First-principles data

| formula | space group | case | theory | remark | result |
|---|---|---|---|---|---|
| low quartz (silicon dioxide) | - | Cd replacing Si | r2SCAN with HSE06 band edges | a further charge may be stable | highest stable charge state 0.00 e; lowest charge state that is stable -2 e |
| cubic rocksalt (B1) Al0.67Sc0.33N with 8.33% boron substitution on the cation sublattice | - | no applied stress, one SQS realization with cell contents Al28Sc16B4N48 | r2SCAN+rVV10 | not checked against measurements | lattice parameter a 4.230 angstrom |
| Mo(110)–amorphous Al2O3–Mo(110) junction with O added at an areal density of 6.2 nm⁻² | - | Mo atom (bonded to 3 O at 2.13 to 2.23 Å and 6 Mo at 2.57 to 3.39 Å; in the electrode's outer plane) in a stack | r2SCAN ΔSCF | atoms' shifts narrowly missed their lab check; one small model of the interface; the stack has a lower, rebuilt form | Mo 3d5/2 BE (vs. EF, calibrated to one measured line) 228.58 eV; Mo 3d binding energy shift relative to the average peak position in the electrode interior 0.51 eV |
| gaseous Fe(dmbd) | - | name: (2,3-dimethylbutadiene)iron | B2GP-PLYP-D3(BJ)//ωB97X-D3(BJ) | the triplet is spin-contaminated, so the true gap may differ much | ΔE(quintet → triplet) excluding zero-point energy 0.27 eV |
| silicon–carbon bond scission by the HF2⁻ ion in water for SiC or SiCO modeled as the cluster SiF3-CH2SiH3 | - | extra explicit waters: 3, etchant: 1 M, mechanism: associative | ωB97M-V/SMD//B3LYP-D4 | this method missed its lab check | Gibbs free energy of the product complex relative to the separated reactants at 25 °C -90.8 kJ mol⁻¹ |
| amorphous phase of In-Ga-Zn-O with 1:4:1 cation stoichiometry | - | Ga atom (bonded to 4 O; 3.90 Å from the defect) (the lower in shift of 2 such) at an O vacancy holding one H (charge -1; as H on metal; the missing O was bonded to 3 Ga; nearest metals Ga at 1.5 Å, Ga at 1.6 Å, Ga at 2.1 Å, Ga at 2.7 Å and Ga at 3.4 Å) | r2SCAN meta-GGA | not checked against measurements; a learned potential made the glass; metals trap two of the electrons, and in HSE06 such forms are almost never as stable as charge +1; without the cell's charged background, about 0.2 eV higher per unit of positive charge; with the core hole its sign may differ | initial-state gallium 1s core-electron binding energy minus its mean value in the film without defects -0.08 eV; Ga 1s binding energy shift in the initial-state approximation, relative to the same atom without the defect 0.02 eV |
| orthorhombic AlCu3 | Pmmn, #59 | with lattice parameters ordered a < b | r2SCAN + spin-orbit coupling | not checked against measurements | SF, summed over both spins 39.7 Å⁻²; average carrier speed at the Fermi level 10.5 ×10⁵ m/s; Fermi-level DOS per atom 0.310 states/(eV atom) |
| amorphous In-Zn oxide (In:Zn = 1:3) | - | O atom (bonded to 2 In and 2 Zn; 3.19 Å from the defect) at an O vacancy holding one H (charge -1; as H on metal; the missing O was bonded to 1 In and 3 Zn; nearest metals Zn at 1.5 Å, Zn at 2.0 Å, Zn at 2.1 Å, In at 2.1 Å and In at 3.5 Å) | r2SCAN meta-GGA | such values missed their lab check; a learned potential made the glass; it may ionize in a larger cell; metals trap two of the electrons, and in HSE06 such forms are almost never as stable as charge +1 | NQCC C_Q for ¹⁷O 2.91 MHz; asymmetry ηQ of the quadrupole coupling tensor 0.81 |